Crystal & Space group & System & Functional & Remark & Result \\
\hline
first transition state in the aqueous cleavage of the Si-C bond of Si(OH)3-C2H5 (a cluster model of a low-k film, as made or after a plasma) by OH⁻ & - & 3 further explicit waters, etchant at 1 mol/L, associative path; at this point: Si-O forms & ωB97M-V/SMD//B3LYP-D4 & - & Wiberg bond index of the Si–C bond to the leaving group 0.75; intrinsic atomic orbital partial charge on the central silicon atom 1.79 e; charge of the departing C atom in the intrinsic atomic orbital basis -0.73 e; Wiberg bond index of the forming Si–O bond 0.23 \\
bare Pt(111) & - & reaction Mo(NMe2)4 → C8H23MoN4* + H* (by C-H scission; Mo(NMe2)4 = tetrakis(dimethylamido)molybdenum), 1.07 nm² cell & RPBE//r²SCAN+rVV10 & r2SCAN+rVV10 missed its lab check on barriers; its electronic state is in doubt & apparent activation energy relative to the separated reactants 0.79 eV \\
gas-phase dissociative electron attachment e⁻ + VMe3 → VMe2⁻ + CH3 & - & - & r²SCAN-D4//ωB97X-D3(BJ) & not checked against measurements & reaction threshold energy from thermochemistry at 0 K 1.55 eV \\
a free-standing (001) film of 4 cation layers cut from tetragonal (P42/nmc) ZrO2 & - & indexed on a 3.6 × 3.6 × 5.2 Å cell, bare & one-shot HSE06 on r²SCAN+rVV10 orbitals and geometries & not checked against measurements; the k-mesh can miss a band edge & ionisation energy I (mean of top and bottom faces) 8.37 eV; electron affinity averaged over both surfaces 3.21 eV; calculated band-gap energy (counting any surface states) 5.16 eV \\
dissociation of adsorbed SiHN(CH$_3$)$_2$ into adsorbed N(CH$_3$)$_2$ and SiH on the Si-terminated TaSi$_2$(10$\bar{1}$2) surface & - & - & optB88-vdW//rev-vdW-DF2 & the same calculation in rev-vdW-DF2 missed its lab check & activation barrier relative to the adsorbed reactant 0.27 eV \\
gas-phase dissociative electron attachment e⁻ + Ni(CO)(CNMe) → Ni(CO)⁻ + CNMe & - & CNMe: methyl isocyanide & ωB97M-V//ωB97X-D3(BJ) & not checked against measurements & reaction threshold energy from thermochemistry at 0 K 1.52 eV \\
monoclinic indium gallium zinc oxide (InGaZnO$_{4}$) & P2/m & Tc at the Ga position, ordered cation arrangement, net magnetization 2 μB (q = +2), 3 μB (q = +1) & DD-r²SCAN & such values missed their lab check & spectral width of the emission at T = 0 K (h⁺ capture, initial q = +1) 0.54 eV \\
m-HfO$_2$ & - & nearest-neighbor V$_{O}$–F$_{O}$ pair, first O site 4-coordinate by Hf, mean 2.20 Å, second O site 3-coordinate by Hf, mean 2.08 Å, spin-only moments 0 μB (charge +1) and 1 μB (charge 0) & DD-r²SCAN & - & E(+/0) - E$_{VBM}$ 5.47 eV; donor ionization energy (+/0) 1.11 eV \\
clean Cu(111) surface & - & reaction RuO4 → RuO3* + O* at a full inhibitor layer of butanethiol (bound by BuSH → C4H9S* + ½ H2; 6.1 per nm²), 1.48 nm² surface unit cell, gas-phase pressure of 10 Pa & transition-state theory on optB88-vdW//r²SCAN+rVV10 & not checked against measurements; from a constrained structure, not a true saddle; includes a rearrangement of the surface; the adsorbed precursor is ionized, so this holds only at about one per cell; the inhibitors move aside, over an unknown barrier; the top may be a constrained point on the way into the layer; with estimated vibrations & common logarithm of the net per-site reaction rate in s⁻¹ at 150 °C, competition from other reactions ignored -6.1; common logarithm of the net per-site reaction rate in s⁻¹ at 250 °C, competition from other reactions ignored -4.7; common logarithm of the net per-site reaction rate in s⁻¹ at 350 °C, competition from other reactions ignored -3.7 \\
clean W(110) surface & - & reaction [C4H7O]* + Mo(NtBu)2(NMe2)2 → NMe2* + [C4H7O]Mo(NtBu)2(NMe2)* (Mo(NtBu)2(NMe2)2 = bis(tert-butylimido)bis(dimethylamido)molybdenum) at a full inhibitor layer of butanal (bound by butanal → C4H7O* + ½ H2; 4.0 per nm²), less one molecule per cell,, 1.48 nm² supercell & r²SCAN+rVV10 & an unconfirmed saddle; its electronic state is in doubt & partial charge of the reacting W atom at the transition state from Bader analysis 0.63 e; partial charge of the reacting O atom at the transition state from Bader analysis -1.15 e; partial charge of the reacting Mo atom at the transition state from Bader analysis 1.91 e; partial charge of the reacting N atom at the transition state from Bader analysis -1.17 e \\
amorphous phase of In-Ga-Zn-O with 10:1:1 cation stoichiometry & - & In atom (neighbours O at 2.10, 2.16, 2.17 and 2.36 Å; H at 1.85 Å; nearest metal Zn at 2.96 Å; 1.85 Å from the defect) at an O vacancy holding one H (charge -1; as H on metal; the missing O was bonded to 3 In and 1 Zn; nearest metals In at 1.7 Å, In at 2.0 Å, In at 2.3 Å, In at 3.5 Å and In at 3.9 Å) & HSE06 on r²SCAN geometries & such values missed their lab check, which had only other elements; a learned potential made the glass; it may ionize in a larger cell; metals trap two of the electrons, and in HSE06 such forms are almost never as stable as charge +1 & ¹¹⁵In quadrupolar coupling constant C_Q -139 MHz; η (EFG) 0.68 \\
gaseous PdOBr⁻ & - & triplet, anion of: bromooxopalladium & ωB97X-D3(BJ) & - & Pd–O distance 1.806 Å; Pd–Br distance 2.438 Å; θ_Br-Pd-O 180 degrees \\
gas-phase electron–SiHCl$_2$I collision process yielding the SiCl$_2$I⁺ fragment ion, a neutral H atom and 2 free electrons & - & - & ωB97M-V//ωB97X-D3(BJ) & not checked against measurements & reaction threshold energy from thermochemistry at 0 K 11.32 eV \\
HfO$_4$Zr & Pc & nearest-neighbor Al$_{Zr}$–Al$_{Hf}$ pair, polar orthorhombic, layer-by-layer Hf/Zr ordering on (001), defect charge -2 & r²SCAN & - & Q_Zr (Bader, single atom at r = 2.8 Å from the defect centre) 2.66 e; Q_Hf (Bader, single atom at r = 3.0 Å from the defect centre) 2.65 e; Bader charge of one O atom 3.2 Å from the defect center (lower value of the 2 types at that distance) -1.35 e; O QTAIM charge (single atom, 3.2 Å from the defect centre, higher-valued of 2 site types there) -1.27 e; Q_O (Bader, single atom at r = 3.4 Å from the defect centre) -1.39 e; Q_O (Bader, single atom at r = 3.7 Å from the defect centre) -1.42 e \\
B-O$_5$Ta$_2$ & - & Sb$_{Ta}$ & HSE06 & a charge may not be stable; the carriers may be the host's own; the host's gap is unsure & E(2+/+) - E$_{VBM}$ 0.28 eV; E$_{CBM}$ - E(2+/+) 4.48 eV \\
post-reaction complex of the abstraction MoOCl$_3$ + SiH$_3$ → MoOCl$_2$ + SiH$_3$Cl in the gas phase & - & triplet spin state & ωB97M-V//ωB97X-D3(BJ) & not checked against measurements & enthalpy relative to the separated reactants at 298 K -179.1 kJ/mol \\